Within r²SCAN, NaCdSbS3 (space group C2/c) is found to have a maximum polar-mode LO frequency ω$_{LO}$ of 342 cm⁻¹. Within r²SCAN, ScIn$_2$AlO$_6$ (space group R3) (at a temperature of 300 K) is found to have a frequency ω at which the normalized cumulative κ$_L$ of 100 nm grains reaches 50% of 89 cm⁻¹ and a frequency ω at which the normalized cumulative κ$_L$ of 100 nm grains reaches 90% of 244 cm⁻¹. Mn$_2$FeNbO$_6$ (space group R3) (at a temperature of 600 K) was studied in r2SCAN+U, where its frequency ω at which the normalized cumulative κ$_L$ of 100 nm grains reaches 50% equals 79 cm⁻¹ and its frequency ω at which the normalized cumulative κ$_L$ of 100 nm grains reaches 90% equals 198 cm⁻¹. Within r²SCAN, monoclinic SrNb$_2$O$_6$ is found to have a Raman shift Δν̃ of the most intense peak of 551 cm⁻¹, a percentage share of the strongest Raman line in the spectrum's area of 21, a Raman scattering efficiency S of the strongest mode of 1200 ×10⁻⁹ per cm per sr, a total Raman scattering efficiency S of 5700 ×10⁻⁹ per cm per sr and an average high-frequency dielectric constant ε$_∞$ of 4.71.